Q: What does r2SCAN on HSE06 geometries give for C on N's site next to a vacancy of B in BN in F-43m (charge 0, spin 1, about C3v symmetry, nucleus: N with 4 B at 1.56 to 1.58 Å, 2.46 Å from the atom with the most spin, mean of 6 alike)?
A: The ¹⁴N quadrupole coupling constant e²qQ/h is 0.20 MHz and the spin density integrated over the atom's Voronoi cell is 0.040 electrons.

Task: estimate the r2SCAN on HSE06 geometries result for the Ir interstitial (Ir_i) in hexagonal gallium nitride (charge 0, spin 1/2, about Cs symmetry, nucleus: N with 4 Ga at 1.91 to 2.06 Å and 1 Ir at 2.44 Å, 2.44 Å from the atom with the most spin).
Answer: ¹⁴N quadrupole coupling constant e²qQ/h -0.71 MHz and spin density integrated over the atom's Voronoi cell 0.052 electrons

Q: What does r2SCAN on HSE06 geometries give for the Ca-Hf pair (Ca_Al–Hf_Al) in 2H-aluminum nitride (charge +1, spin 1/2, about C1 symmetry, nucleus: N with 4 Al at 1.85 to 1.90 Å, 2.78 Å from the atom with the most spin)?
A: The ¹⁴N quadrupole coupling constant e²qQ/h is 0.11 MHz and the spin density integrated over the atom's Voronoi cell is 0.057 electrons.

Task: estimate the PBEsol on HSE06 geometries result for N on O's site next to Y on Ge's site in alpha-quartz GeO2 in P3121 (charge +1, spin 1/2, about C1 symmetry, nucleus: N with 1 O at 1.33 Å, 1 Ge at 1.89 Å and 1 Y at 2.37 Å, part of the defect and with the most spin) (remark: a lower, rearranged state exists; the sign means little, as η is near 1).
Answer: ¹⁴N quadrupole coupling constant e²qQ/h -4.03 MHz

Q: What does r2SCAN on HSE06 geometries give for the N-vacancy pair (N_O–V_In) in bixbyite indium oxide (charge +1, spin 1/2, on the In site with 6 O at a mean 2.19 Å, about C1 symmetry, nucleus: N with 2 O at 1.36 to 1.37 Å, part of the defect and with the most spin) (remark: this charge is never the stable one)?
A: The ¹⁴N quadrupole coupling constant e²qQ/h is 5.06 MHz and the spin density integrated over the atom's Voronoi cell is 0.698 electrons.

Task: estimate the r2SCAN on HSE06 geometries result for the Al-N pair (Al_Y–N_O) in cubic yttrium oxide (charge +2, spin 1/2, on the Y site with 6 O at a mean 2.28 Å, about C1 symmetry, nucleus: N with 1 O at 1.39 Å, 1 Al at 1.92 Å and 1 Y at 2.39 Å, part of the defect and with the most spin).
Answer: ¹⁴N quadrupole coupling constant e²qQ/h -6.68 MHz and spin density integrated over the atom's Voronoi cell 0.754 electrons